DFT results

1. a CuInP2S6-type monolayer of CuInP2S6, at -4% biaxial strain, relaxed from a polar start, dipole pointing up: DFT-r2SCAN (remark: not checked against measurements) unit-cell parameter 5.870 Å, thickness measured from the bottom atomic plane to the top atomic plane 3.43 Å, out-of-plane 2D polarisation (positive upwards) 4.360 pC/m, electrostatic potential offset of the upper vacuum from the lower vacuum 0.493 V, mean in-plane 2D stress (positive if tensile) -4.92 N/m
2. the reaction Ru(Me-amd)2* + H* → Ru(Me-amd)* + HMe-amd* on Ru(10-15), HMe-amd: N,N'-dimethylacetamidine, Me-amd: N,N'-dimethylacetamidinate: rev-vdW-DF2 (remark: the barrier may be far too high, as the path may not begin at the reactant's lowest pose) TS Ru···N distance (bond cleavage) 2.36 Å, N-H separation at the saddle point for the nascent bond 1.34 Å, absolute value of the transition-state imaginary frequency, frozen slab 1075 cm^-1, q_Bader(ads) at the TS -0.40 e, ZPE difference between transition state and initial state -0.04 eV
3. CO₂* → CO* + O* on Mo(110) precovered with 5.3 C/nm², 1.12 nm² of surface per periodic cell: harmonic transition-state theory on r²SCAN+rVV10//rev-vdW-DF2 (remark: the same calculation in rev-vdW-DF2 missed its lab check on clean surfaces' barriers; the layer has a lower arrangement that the search missed; the surface itself rearranges; any barrier to entering the layer is left out) decadic logarithm of the reactive sticking coefficient at 300 °C in the absence of blocking by the layer 0.0
4. O vacancy near the interface of monoclinic HfO₂(001) on amorphous SiO₂, 1.9 Å from interface 2 in a-SiO₂, coordinated by 2 Si: DFT-HSE06 (remark: one site in one model) integrated spin density in charge state +2 0.00 μB, shortest Si-Si distance across the vacancy in charge state +2 4.92 Å
5. monoclinic ZrO₂, C(O)–C(O) center, most stable configuration of each charge state: DD-r²SCAN (remark: the supercell may bias an open shell's anisotropy; not checked against measurements) dE_f/dε_∥ ((001) biaxial strain, tension positive, charge state +1, EF = E_VBM) -60 meV/%, dE^f/dε under [100] uniaxial tension, charge state +1, EF = EV -32 meV/%
6. reduced-density amorphous InGaZnO₄ (ρ = 5.53 g cm⁻³), In atom (bonded to 5 O; to 6 O without the defect; 2.23 Å from the defect) at an O vacancy (charge +2; the missing O was bonded to 1 In and 3 Zn; nearest metals Zn at 2.1 Å, In at 2.2 Å, Zn at 2.7 Å, Zn at 2.8 Å and Ga at 3.3 Å): DFT-r2SCAN (remark: not checked against measurements; a learned potential made the glass; without the cell's charged background, about 0.2 eV higher per unit of positive charge; with the core hole its sign may differ) initial-state chemical shift of the In 1s binding energy from its mean in the defect-free film 0.95 eV, In 1s BE shift (initial state only, same atom, defective minus pristine) 0.64 eV
7. bare Si(100) in the p(2×2) buckled-dimer reconstruction, C atom (bonded to 3 H and C; C-C 1.51 Å) of intact adsorbed AlEt3, surface coverage 0.85 nm⁻²: PBEsol ΔSCF on r²SCAN+rVV10 geometries (remark: its lab check passed, but had no case like this; at best metastable, as a reacted form is lower) C 1s binding energy (referenced to the vacuum level of the adsorbate-free surface, calibrated to one measured line) 289.23 eV
8. gas-phase DEA reaction PdCl₂ + e⁻ → PdCl⁻ + Cl: ωB97M-V//ωB97X-D3(BJ) (remark: not checked against measurements) 0 K thermochemical threshold energy 0.16 eV
9. V_O point defect at the 180° DW on (100) in o-HfO₂ (Pca2_1), tetragonal mode in phase across the wall, in-register polar layers, 0 charge state, defect position (0.25, 0.75, 0.25) in nonpolar parent cell units, O site of coordination number 3, one defect every 51 Å² of wall: PBEsol on r²SCAN+rVV10 geometries (remark: not checked against measurements) abs(ΔE) between the two domains 0.001 eV
10. amorphous indium gallium zinc oxide with an atomic ratio of In:Ga:Zn = 2:1:1, Zn atom (bonded to 4 O at 1.88 to 1.98 Å), melt-quench model no. 7, without defects: r²SCAN with semicore states (remark: such values missed their lab check; a learned potential made the glass) ⁶⁷Zn NMR quadrupolar coupling parameter C_Q -13.2 MHz
11. bare Ge(100), with buckled dimers (p(2×2)), etch step CH3Cl(g) → CH3 (on 1 Ge) + Cl (on 1 Ge) (CH3Cl breaking its C-Cl bond), 1.28 nm² cell: RPBE//r²SCAN+rVV10 (remark: not checked against measurements) barrier height measured from the adsorbed state 0.36 eV, transition-state energy relative to the separated reactants 0.48 eV, transition-state energy relative to the final state, ETS − EFS 2.05 eV, overall barrier (largest rise from any state to a later one) 0.48 eV
12. gas-phase dissociative electron attachment e⁻ + RuMeCl2 → RuMeCl⁻ + Cl: PBE0-D3(BJ)//ωB97X-D3(BJ) (remark: not checked against measurements) 0 K thermochemical threshold energy 1.74 eV